Computed values

When SiSe2 (silicon diselenide) (space group #164) (+2.25% (0001) biaxial strain, out-of-plane dimension fixed) is calculated with HSE06+D3, the calculated band gap is 1.25 eV. In the lab, unstrained SiSe2 (phase not stated) shows a band gap of 2.4 eV.
When Ru2IrCo3Ni2 (space group #47) (biaxial ε_∥ = +0.75%, (001) plane) is calculated with GGA-PBEsol, the volume is 11.7 Å³ per atom.
We ran r²SCAN on V3Cr3Sb2 (space group #155) (at a pressure of 10 GPa) and found that its density of states within about 0.2 eV of the Fermi level is 0.723 states/eV per atom.
We ran r²SCAN+D3(BJ) on ZrTe2 (zirconium ditelluride) (space group #166) and found that its elastic constant C13 is 8.94 GPa, its elastic constant C33 is 34.44 GPa, its elastic constant C44 is 4.64 GPa and its Poisson's ratio (Hill average) is 0.280.
We ran DFT-LDA on PtCuO4 (space group #109) and found that its net magnetic moment is 0.01 μB per atom.
When CoAl2 (space group #225) is calculated with EAM (force field) (remark: without LO-TO splitting), the highest zone-center phonon frequency is 253 cm⁻¹.
When InBi2 (space group #191) is calculated with PBEsol+SOC, the density of states within about 0.2 eV of the Fermi level is 0.494 states/eV per atom.
We ran r²SCAN on La2W2C3 (space group #12) and found that its density of states within about 0.2 eV of the Fermi level is 0.359 states/eV per atom.
We ran HSE on Bi2S2Se (space group #71) and found that its calculated band gap is 1.27 eV.
We ran r²SCAN on La2TaPt4Si3 (space group #115) (lattice fixed to that of Ca2TaPt4Si3) and found that its elastic constant C33 is 257.4 GPa, its elastic constant C44 is 84.87 GPa, its Poisson's ratio (Hill average) is 0.369, its longitudinal speed of sound in a polycrystal is 4.684 km/s, its transverse speed of sound in a polycrystal is 2.131 km/s and its elastic Debye temperature is 272.9 K.
When Cu4In3Sb (space group Cmmm) is calculated with PET-OMat-S (machine-learned potential), the lowest optical phonon at the zone centre (negative if imaginary) is -40.74 cm⁻¹.
We ran PET-OMat-S (machine-learned potential) on Zr4Mo2C3 (space group #156) and found that its shear modulus (Hill average) is 44.93 GPa, its Young's modulus (Hill average) is 123.2 GPa, its elastic constant C11 is 292.9 GPa, its elastic constant C12 is 87.51 GPa, its elastic constant C13 is 99.73 GPa and its elastic constant C33 is 272.1 GPa.